crystal  space group  system  theory  remark  result
alpha-Ge (111) surface  -  slab thickness 9.8 Å, H-passivated  LDA  -  electron affinity 3.38 eV
β-Ga2Se3 (010) surface  Cc  film thickness 11.7 Å  LDA  -  ionization potential 5.49 eV
Y3GaSc6N10  Pm  -  AM05  doubtful: the gap is so narrow that the bands may be inverted  mean electron effective mass 0.25 electron masses
B2 RhFe (110) surface  Pm-3m  film thickness 10.6 Å  PBEsol  doubtful: it includes the strain energy of another functional's geometry  surface energy 2.21 J/m²
GeSi3O8  P2/m  neutral Ge vacancy, 72-atom cell  PBEsol  doubtful: the moment doesn't fit the electron count, so bands are partly filled on this k-mesh  net spin moment of the cell 2.329 μB; largest spin moment on one atom 0.191 μB
VWS2Se2  P3m1  As at the S position (As_S) (next to 3 W), As doping level: 25%  LDA  -  density of states within about 0.4 eV of the Fermi level 0.584 states/eV per atom; spin polarisation near the Fermi level -3.56 %; net spin moment of the cell 0.539 μB; largest spin moment on one atom 0.359 μB
GaAlAs2  Cm  Si substituting for Ga (site 2 of 2), 1 in 9  r²SCAN  -  lattice constant a 6.948 Å; lattice constant b 12.05 Å; lattice constant c 6.924 Å; mean distance from the doped site to its 4 nearest neighbours 2.405 Å; change in volume per atom -0.256 %
Zn5CdSe3Te3  P3m1  -  PBEsol  -  calculated gap between filled and empty levels 0.035 eV